crystal  method  reduction limit against Li [V]  capacity for Li of the first step of oxidation [mAh/g]  capacity for Li of the first step of reduction [mAh/g]
beta-Li3Sb  DFT (r2SCAN)  0.00  188  0